formula	space group	case	method	remark	result
Cu$_2$HgGeS$_2$Te$_2$	Fmm2, no. 42	(110) face, 5.8 Å film	DFT (LDA)	-	valence band maximum below the vacuum level 5.74 eV
Ba$_2$YZrO$_6$	C2/m, no. 12	substitutional sulfur on the oxygen site (S$_{O}$) (5-fold site), 1 in 18	DFT-r2SCAN	doubtful	substitution energy E$_{sub}$ 2.78 eV
SrCuInS$_3$	P2$_1$/m, no. 11	(001) face, 8.1 Å film	HISS	doubtful: it includes the strain energy of another functional's geometry	surface energy 0.44 J m⁻²
WAl$_5$	P6$_3$22, no. 182	-	HSE12s	-	DOS within ~0.4 eV of E$_F$ 0.141 states/eV per atom